First-principles data

Compound  Case  Functional  Remark  Result
Si(100)-(2×1):OH,H (one pair per dimer, OH confined to one side of the dimer row)  tricarbonyl(trimethylenemethane)ruthenium adsorbed, surface cell area 1.18 nm²  r2SCAN+rVV10  -  minimum interatomic distance between O of the adsorbed molecule and H of the substrate surface 2.20 angstrom
a-HfO₂ (F coverage: 6.7 nm⁻²)  reaction MoOCl4 → MoOCl3* + Cl* (with one of the surface's O pulled off it and onto the Mo in the product's settled form), cell footprint 1.19 nm², gas pressure set to 10 Pa  transition-state theory on HSE06-D3(BJ)//r2SCAN+rVV10  r2SCAN+rVV10 missed its lab check on sticking probabilities; a lower path may exist; an unconfirmed saddle; one patch of a glass that a learned potential made; the product can fall back, so it assumes a further step that takes 1 s; the slab has a lower form; with estimated vibrations  log10 of the net rate per site in s⁻¹ at 150 °C, ignoring competing reactions 1.0; log10 of the net rate per site in s⁻¹ at 250 °C, ignoring competing reactions 3.2; log10 of the net rate per site in s⁻¹ at 350 °C, ignoring competing reactions 3.8; log10 of the net rate per site in s⁻¹ at 450 °C, ignoring competing reactions 2.2
clean (100)-oriented TiN surface  reaction [C6H13S]* + Mo(CO)6 → [C6H13S]Mo(CO)5* + CO at a full inhibitor layer of hexanethiol (bound by HexSH → C6H13S* + ½ H2; 5.6 per nm²), cell footprint 1.78 nm², gas pressure set to 10 Pa  transition-state theory on optB88-vdW//r2SCAN+rVV10  not checked against measurements; from a constrained structure, not a true saddle; with estimated vibrations  log10 of the reactive sticking coefficient at 250 °C -60.2
clean (111) surface of copper  reaction Ta(NtBu)(NMe2)3 → Ta(NtBu)(NMe2)2* + NMe2* (Ta(NtBu)(NMe2)3 = (tert-butylimido)tris(dimethylamido)tantalum), surface cell area 1.48 nm²  RPBE//r2SCAN+rVV10  r2SCAN+rVV10 missed its lab check on barriers  barrier height measured from the adsorbed state 0.65 eV; ΔE_TS (vs. separated reactants) 2.19 eV
clean (110) surface of tungsten  reaction Mo(C6H6)2 → Mo(C6H6)* + C6H6* at a full inhibitor layer of butanethiol (bound by BuSH → C4H9S* + ½ H2; 6.1 per nm²), cell footprint 1.48 nm², gas pressure set to 10 Pa  transition-state theory on rev-vdW-DF2//r2SCAN+rVV10  not checked against measurements; from a constrained structure, not a true saddle; the inhibitors move aside, over an unknown barrier; with estimated vibrations  decadic logarithm of the rate coefficient in s⁻¹ for reaction out of the adsorbed state at 250 °C -73.8
hydroxylated monoclinic ZrO2(-111), with 4.5 bridging OH per nm²  reaction [C2H3O2]* + HfCl4 → Cl* + [C2H3O2]HfCl3* at a full inhibitor layer of acetic acid (bound by AcOH + OH* → C2H3O2* + H2O; 4.5 per nm²), less one molecule per cell,, 1.33 nm² cell, gas at 10 Pa  transition-state theory on optB88-vdW//r2SCAN+rVV10  not checked against measurements; a higher saddle may lie on the way; an unconfirmed saddle; in the adsorbed product the ligand only bridges to the surface; with estimated vibrations  log10 k_r (reverse reaction, k_r in s⁻¹) at 250 °C 7.8
clean (0001) surface of ruthenium  HfCl4 adsorbed on a full inhibitor layer of 1,3-diisopropylimidazol-2-ylidene (bound by IiPr → C9H15N2* + ½ H2; 1.9 per nm²), less one molecule per cell,, surface cell area 1.57 nm²  optB88-vdW//r2SCAN+rVV10  not checked against measurements  E_ads of the molecule (negative = bound) -2.83 eV
amorphous SiO₂ film surface with an areal OH density of 4.1/nm²  reaction O-[C3H9Si]* + GaCl3 → O-GaCl2* + [C3H9Si]Cl at a full inhibitor layer of (dimethylamino)trimethylsilane (bound by SiMe3(NMe2) + H* → SiC3H9* + C2H7N; 2.8 per nm²), less one molecule per cell,, cell footprint 1.45 nm², gas pressure set to 10 Pa  transition-state theory on r2SCAN+rVV10  not checked against measurements; one patch of a glass that a learned potential made; the slab has a lower form; with estimated vibrations  log10 of the frequency factor for reaction of the adsorbed molecule in s⁻¹ at 250 °C 13.1; decadic logarithm of the rate coefficient in s⁻¹ for reaction out of the adsorbed state at 250 °C -2.6
native oxide of tungsten, modeled as amorphous WO₃ with 4.1 OH per nm²  reaction C5H13O3Si* + H2 → C5H14O3Si + H* at a full inhibitor layer of trimethoxy(propyl)silane (bound by Si(nPr)(OMe)3 + H* → SiC5H13O2* + CH4O; 2.0 per nm²), cell footprint 1.46 nm², gas pressure set to 10 Pa  transition-state theory on HSE06-D3(BJ)//r2SCAN+rVV10  r2SCAN+rVV10 missed its lab check on layers' densities and losses; one patch of a glass that a learned potential made; the adsorbed and transition states count from slightly different forms of the surface; the reference surface relaxed to a lower form  log10 of the net rate per site in s⁻¹ at 150 °C, ignoring competing reactions -22.0; log10 of the net rate per site in s⁻¹ at 250 °C, ignoring competing reactions -17.3; log10 of the net rate per site in s⁻¹ at 350 °C, ignoring competing reactions -14.2; log10 of the net rate per site in s⁻¹ at 450 °C, ignoring competing reactions -11.9
amorphous Si₃N₄ functionalized with fluorine at 4.3 atoms/nm² and NH at 4.3 groups/nm²  reaction N-H* + Hf(OtBu)4 → N-Hf(OtBu)3* + tBuOH (Hf(OtBu)4 = tetrakis(tert-butoxo)hafnium), cell footprint 1.16 nm², gas pressure set to 10 Pa  transition-state theory on HSE06-D3(BJ)//r2SCAN+rVV10  r2SCAN+rVV10 missed its lab check on sticking probabilities; crowded by its periodic images; its edge-sharing tetrahedra may be unusually reactive; one patch of a glass that a learned potential made; the slab has a lower form  Arrhenius activation energy of the reaction from the adsorbed state at 250 °C 0.64 eV; decadic logarithm of the rate coefficient in s⁻¹ for reaction out of the adsorbed state at 250 °C 5.2; log10 k_r (reverse reaction, k_r in s⁻¹) at 250 °C 5.8; log10 of the reactive sticking coefficient at 250 °C -3.2
amorphous Ta₂O₅ film surface with an areal OH density of 4.7/nm²  MoCl5 adsorbed on a full inhibitor layer of trimethoxy(propyl)silane (bound by Si(nPr)(OMe)3 + H* → SiC5H13O2* + CH4O; 1.6 per nm²), less one molecule per cell,, surface cell area 1.27 nm²  optB88-vdW//r2SCAN+rVV10  not checked against measurements; one patch of a glass that a learned potential made; the slab has a lower form  E_ads of the molecule (negative = bound) -1.43 eV
wurtzite CoO(0001) with 5.7 bridging OH per nm² (a model of cobalt's native oxide), carrying the product of MoOF4 → MoOF3* + F*  reaction MoOF3* + H2 → MoHOF2* + HF, cell footprint 1.40 nm², gas pressure set to 10 Pa  transition-state theory on r2SCAN+rVV10  not checked against measurements; a lower path may exist; a spin crossing wasn't calculated; the precursor's own reaction is doubtful; the products lie above the transition state; the saddle covers only part of the step  Arrhenius activation energy of the reaction from the adsorbed state at 250 °C 0.91 eV; log10 of the frequency factor for reaction of the adsorbed molecule in s⁻¹ at 250 °C 11.8; decadic logarithm of the rate coefficient in s⁻¹ for reaction out of the adsorbed state at 250 °C 3.1; log10 of the reactive sticking coefficient at 250 °C -15.3